First-principles data

r²SCAN ΔSCF on r²SCAN+rVV10 geometries predicts that an O atom (in C2H6GaO3; bonded to 2 O) of the adsorbed product of the step O-GaMe2* + O3 → O-GaMe(CH2-OOOH)* (earlier: GaMe3 binds at O-H and loses Me as CH4) on (101) face of alpha-cristobalite SiO₂ carrying 4.9 hydroxyls per square nanometre as single silanols (areal coverage of 0.61 per square nanometer) (remark: its lab check passed, but had no case like this; the product may have lower forms) has an O 1s BE shift from the substrate line (initial-state part only) of 2.93 eV. r²SCAN ΔSCF predicts that Au on Hf's site in monoclinic HfO2 (P21/c) (charge +1, atom: O with 1 Au at 1.98 Å and 2 Hf at 2.10 to 2.13 Å, 2.0 Å from the defect) (remark: such values missed their lab check) has an initial-state O 1s binding-energy shift with respect to the corresponding site in the pristine crystal of 1.68 eV. r²SCAN ΔSCF predicts that interstitial O in monoclinic ZrO2 (P21/c) (charge +2, atom: O with 2 O at 1.47 to 1.49 Å and 2 Zr at 2.29 to 2.60 Å, part of the defect) (remark: such values missed their lab check) has an initial-state O 1s binding-energy shift with respect to the O site average in the pristine crystal of 6.02 eV. PBEsol ΔSCF on HSE06 geometries gives an O atom (bonded to 2 Hf at 2.04 to 2.05 Å and 1 La at 2.29 Å; bonded to the added La; 2.0 Å into the monoclinic HfO2 from the interface) at an O vacancy with 2 La in place of 2 Hf beside it (charge -1; spin moment 1 μB; 0.9 Å into the monoclinic HfO2 from the interface) in a stack of monoclinic-phase (001) HfO₂ on top of a-SiO₂ (remark: atoms' shifts narrowly missed their lab check; one small model of the interface; includes a wider rearrangement of the stack) a ΔE_B^initial(O 1s) vs. the same atom without the defect of -0.32 eV and a ΔE_B^final(O 1s), screening term only, vs. the same atom without the defect of -0.09 eV. r²SCAN ΔSCF on r²SCAN+rVV10 geometries predicts that a surface O atom (bonded to H and 2 La, and to Hf of the adsorbate; 0.1 Å above the adsorbate-free surface's top heavy atom) beside the adsorbed product of the step O-H* + Hf(NMe2)4 → O-Hf(NMe2)3* + HNMe2 on hydroxylated hexagonal La₂O₃(0001) (10.0 OH/nm²) (areal coverage of 0.83 per square nanometer) (remark: its lab check passed, but had no case like this; one of several forms of this termination; the surface is metastable, as it has a lower form; the substrate's O line converged slowly; the product may have lower forms) has an O 1s BE shift from the substrate line (initial-state part only) of 1.42 eV. r²SCAN ΔSCF on r²SCAN+rVV10 geometries predicts that an O atom (in Cl2HMoO; bonded to Mo) of reacted MoO2Cl2 (split into Cl2HMoO (with H from the slab, on Si) and O (on Si)) on H-terminated Si(100)-(2×1) (one H per dimer atom) (areal coverage of 0.85 per square nanometer) (remark: not checked against measurements; other products may be lower) has an initial-state component of the O 1s binding energy shift with respect to O bound to Mo in gaseous MoO₂Cl₂ of -0.05 eV. PBEsol ΔSCF on HSE06 geometries gives an O atom (bonded to 2 Si at 1.60 Å with an angle of 148°; 3.4 Å from the defect's centre; 6.6 Å into the amorphous SiO2 from the interface) at a Si dangling bond (backed by three O) (charge 0; spin moment 1 μB; 3.3 Å into the amorphous SiO2 from the interface) in a stack of SiO2 on Si(001) (model 4) (remark: atoms' shifts narrowly missed their lab check; one small model of the interface) an initial-state term of the O 1s XPS chemical shift, measured from the mean peak position within the amorphous SiO₂ layer of the model without the defect of -0.10 eV and an O 1s CLS, screening part (ref. mean line inside defect-free a-SiO₂) of 0.00 eV.